Computed values

Q: What does ωB97M-V//ωB97X-D3(BJ) give for the gas-phase ion-pair formation e⁻ + ZnMe(SiMe3) → ZnMe⁻ + SiMe3⁺ + e⁻ (remark: not checked against measurements)?
A: The thermodynamic energy threshold E_thr at 0 K is 8.21 eV.